Calculated properties

With rev-vdW-DF2, we obtain for Sn3S2Te4 [P3m1] (on the lattice of Zr3S2Te4) a density of states N(E) averaged over approximately EF ± 0.2 eV of 0.584 states/eV per atom.

Calculations on La2Ir4GaSi3 [P-4m2] with HSE06 yield a density of states N(E) averaged over approximately EF ± 0.2 eV of 0.482 states/eV per atom.

With HSEsol, we obtain for Pd3AuSn6 [R-3m] a density of states N(E) averaged over approximately EF ± 0.2 eV of 0.281 states/eV per atom.

With PBEsol, we obtain for PdCuSn4 [P4/mmm] (-0.75% uniaxial strain along [001]) a density of states N(E) averaged over approximately EF ± 0.2 eV of 0.346 states/eV per atom, a strain-induced change in total energy of 0.377 meV atom⁻¹ and a uniaxial stress (tension positive) of -0.611 GPa.

Calculations on GeC [P3m1] (-1% biaxial strain in the (0001) plane) with r2SCAN+rVV10 yield a density of states N(E) averaged over approximately EF ± 0.2 eV of 0.178 states/eV per atom, a strain-induced change in total energy of 2.839 meV atom⁻¹ and a direction-averaged in-plane stress σip (positive for tension) of -3.381 GPa.

Calculations on TaRh3B [Pm-3m] with PBEsol yield a density of states N(E) averaged over approximately EF ± 0.2 eV of 1.300 states/eV per atom, a shear modulus (VRH average) of 47.49 GPa, an aggregate Young's modulus Y (VRH) of 134.5 GPa, a single-crystal elastic constant C11 of 437.3 GPa, a single-crystal elastic constant C12 of 184.0 GPa and a single-crystal elastic constant C44 of 21.10 GPa.

With WC, we obtain for PdNi2 [P-3m1] (+1.5% biaxial strain in the (0001) plane) a density of states N(E) averaged over approximately EF ± 0.2 eV of 1.641 states/eV per atom, an average band velocity magnitude at EF of 2.554 10⁵ m/s, a degree of spin polarisation around EF of -77.26 % and a highest spin magnetic moment among all atomic sites of 0.774 μB.

With LDA, we obtain for WPtS3Te [P3m1] a density of states N(E) averaged over approximately EF ± 0.2 eV of 0.457 states/eV per atom.

Calculations on ordered CaAl1.5Ga2.5 [Amm2] with HSE06 yield a density of states N(E) averaged over approximately EF ± 0.2 eV of 0.200 states/eV per atom.

With LAK, we obtain for ZrPdNiAl [P-6m2] a density of states N(E) averaged over approximately EF ± 0.2 eV of 0.621 states/eV per atom.

With OFR2, we obtain for ordered In2BiSe0.5S0.5 [I-4m2] a density of states N(E) averaged over approximately EF ± 0.2 eV of 0.304 states/eV per atom.

Calculations on YCo [Cmcm] with r²SCAN yield a density of states N(E) averaged over approximately EF ± 0.2 eV of 0.964 states/eV per atom and an average band velocity magnitude at EF of 1.820 10⁵ m/s.

Calculations on CoPtCuAl6 [P4mm] with HSE06 yield a density of states N(E) averaged over approximately EF ± 0.2 eV of 0.344 states/eV per atom.

With LDA (VWN), we obtain for Co3Al2 [P4/mmm] (+1.5% biaxial strain in the (001) plane) a density of states N(E) averaged over approximately EF ± 0.2 eV of 0.766 states/eV per atom, a degree of spin polarisation around EF of -41.25 % and a highest spin magnetic moment among all atomic sites of 1.758 μB.

Calculations on Ti2Fe2In [P4/mbm] with PBEsol+SOC yield a density of states N(E) averaged over approximately EF ± 0.2 eV of 0.909 states/eV per atom, a highest spin magnetic moment among all atomic sites of 1.520 μB and a highest atom-resolved orbital moment mL in absolute value of 0.053 μB.

Calculations on Pd3Pt [P63/mmc] with r2SCAN-L yield a density of states N(E) averaged over approximately EF ± 0.2 eV of 2.098 states/eV per atom.